compound & space group & system & functional & remark & result \\
\hline
TiN & Fm$\bar{3}$m & (100) cleavage through a layer of substitutional B on N sites, 1 B per 4 primitive 2D cells (2.79 nm⁻²), neutral cell, cleavage plane between layers 2.12 Å apart, both faces expose Ti and N & r²SCAN & - & cohesive stress at a rigid separation of 0.25 Å 28.8 GPa; cohesive stress at a rigid separation of 0.39 Å 31.4 GPa; cohesive stress at a rigid separation of 0.45 Å 31.2 GPa; cohesive stress at a rigid separation of 0.65 Å 27.4 GPa; cohesive stress at a rigid separation of 0.9 Å 20.1 GPa; cohesive stress at a rigid separation of 1.4 Å 9.13 GPa \\
reaction Ni(dmap)2(g) + 3 SiH2Cl2(g) → NiSi(s) + Hdmap(g) + CH3N(CH3)CH2C(CH3)O(g) + 2 SiHCl3(g) + 2 H2(g) & - & Hdmap: 1-dimethylamino-2-propanol, dmap: 1-dimethylamino-2-propoxide & rev-vdW-DF2 & this method missed its lab check, putting depositions too far uphill & ΔE$_{el}$ for the reaction -1.16 eV; Δ$_{r}$G at 200 °C, p$_{i}$ = 1 bar for every gas -2.83 eV; Δ$_{r}$G at 300 °C, p$_{i}$ = 1 bar for every gas -3.15 eV; Δ$_{r}$G at 400 °C, p$_{i}$ = 1 bar for every gas -3.46 eV \\
CHNH$_{2}$ on Si-terminated Mo$_{5}$Si$_{3}$(110) & - & - & rev-vdW-DF2 & this method missed its lab check & reaction energy to form it from the gases CH$_{4}$, NH$_{3}$ and H$_{2}$ 0.77 eV \\
hydroxyl-covered (0001) face of hexagonal La$_{2}$O$_{3}$ with an areal density of 10.0 OH nm⁻² & - & reaction OH* + phenol → OPh* + H2O (surface group's replacement), 1.20 nm² slab cell & rev-vdW-DF2//r²SCAN+rVV10 & not checked against measurements; a barrierless path may exist; a higher saddle may lie on the way; the product isn't quite the equation's; the saddle covers only a later part of the step & reaction barrier starting from an intermediate, E$_{act}$ 0.05 eV; saddle-point energy relative to the separated reactants -1.04 eV; effective energy barrier including the desorption step (largest climb from any state to any later state) 0.61 eV \\
NH$_{2}$/NH-terminated β-Si$_{3}$N$_{4}$(0001) (6.0 and 6.0 nm⁻², respectively) & - & reaction N-SiMe(NMe2)2* + NH3 → N-SiMe(NH2)(NMe2)* + HNMe2 (co-reactant's ligand exchange; following N-H* + SiMe(NMe2)3 → N-SiMe(NMe2)2* + HNMe2; the grafted Si is bonded to one NH of the surface), periodic cell with a 1.50 nm² cross section & transition-state theory on rev-vdW-DF2//r²SCAN+rVV10 & r2SCAN+rVV10 missed its lab check on barriers & log_10 k(300 °C) for barrier crossing by the adsorbed reactant (k in s⁻¹) -2.4; log_10 k(400 °C) for barrier crossing by the adsorbed reactant (k in s⁻¹) -0.5 \\
In-Zn-O in the amorphous phase (In:Zn at. ratio 1:2) & - & O atom (bonded to 2 In and 2 Zn at 1.90 to 2.22 Å), pristine, quenched model 5 & r²SCAN & such values missed their lab check; a learned potential made the glass & ¹⁷O quadrupole coupling constant (C_Q) -3.10 MHz; asymmetry parameter of the nuclear quadrupole interaction 0.46 \\
In-Ga-O in the amorphous phase (In:Ga at. ratio 3:1) & - & O atom (bonded to 1 In and 2 Ga; 2.93 Å from the defect) at interstitial H (charge +1; as a hydroxyl; nearest metals Ga at 2.5 Å, In at 2.5 Å, Ga at 2.7 Å, In at 2.7 Å and Ga at 3.0 Å) & LAK on r²SCAN geometries & such values missed their lab check; a learned potential made the glass; includes a lasting rearrangement of the glass & ¹⁷O quadrupole coupling constant (C_Q) 3.91 MHz \\
amorphous InGaZnO4 (cooled at 3 K/ps) & - & In atom (bonded to 6 O; 3.58 Å from the defect) at an O vacancy holding one H (charge -1; as H on metal; the missing O was bonded to 2 Ga and 2 Zn; nearest metals Ga at 1.6 Å, Zn at 1.7 Å, Zn at 2.0 Å, Ga at 2.5 Å and Zn at 3.4 Å) & r²SCAN & not checked against measurements; a learned potential made the glass; it may ionize in a larger cell; metals trap two of the electrons, and in HSE06 such forms are almost never as stable as charge +1; without the cell's charged background, about 0.2 eV higher per unit of positive charge; with the core hole its sign may differ & ΔE$_{B}$(In 1s, initial state) with respect to the pristine-film In average -0.18 eV; initial-state chemical shift of the In 1s XPS binding energy from the same atom's defect-free value -0.06 eV \\